Mg2Al6N in Fm-3m by HSE06 -> average DOS within approximately ±0.2 eV of the Fermi level 0.401 states/eV per atom
Li2MnGeSe4 in I-42m, #121 by PBEsol -> conduction-band effective mass 0.86 mₑ